Simulation summary

## zircon-type holmium arsenate
DFT-PBEsol results
maximum local spin moment: 3.874 μB

## CsUAuSe3 in Cmcm, No. 63, (110)-oriented surface, 12.0-Å-thick slab
DFT (r2SCAN) results
maximum local spin moment: 2.150 μB

## Rb2LiFeF6 in Fm-3m
PBEsol+U results
maximum local spin moment: 4.263 μB

## Mn2CoO6, 2D sheet
DFT-PBEsol results
remark: not the ground state
maximum local spin moment: 2.505 μB

## Sr2Mn2OSe2F2 in I4/mmm, No. 139
r²SCAN+rVV10 results
maximum local spin moment: 4.117 μB

## Sr2UCoO6 in Fm-3m, No. 225
PBEsol+U results
maximum local spin moment: 2.365 μB

## Rb3KS2 in P-4m2, Bi substituting for S, 1 in 8
DFT (r2SCAN) results
remark: doubtful
maximum local spin moment: 0.603 μB

## magnesium telluride in R-3m, No. 166, neutral F interstitial, 28-site supercell
DSH results
maximum local spin moment: 0.095 μB

## Li2ReI6 in P-31m
rVV10 results
remark: not the ground state
maximum local spin moment: 2.174 μB

## RbNiInCl6 in P312, (11-20) surface, 12.7 Å film
r²SCAN+rVV10 results
maximum local spin moment: 1.631 μB

## Al2V2O7 in C2/c, No. 15, (001)-oriented surface, 9.7-Å-thick slab
MGGAC results
maximum local spin moment: 1.084 μB

## inverse trirutile Cr2TeO6, (001)-oriented surface, 4.6-Å-thick slab
r²SCAN+rVV10 results
maximum local spin moment: 2.460 μB

## Ba2F2BrI in P4mm, No. 99, Te at the Br position, 1/4 substitution
DFT (LDA) results
remark: doubtful: differences from other cells or methods may come from unequal k-meshes, smearings or other settings
maximum local spin moment: 0.322 μB

## Ru2Co3Ni in P3m1, No. 156, (11-20)-oriented surface, 5.2-Å-thick slab
HSEsol results
maximum local spin moment: 2.134 μB

## LaNiO6I in P312, No. 149, (11-20)-oriented surface, 5.2-Å-thick slab
r²SCAN+rVV10 results
maximum local spin moment: 0.911 μB

## Na2MoCl2F4 in C2/m, No. 12
DFT (r2SCAN) results
maximum local spin moment: 1.686 μB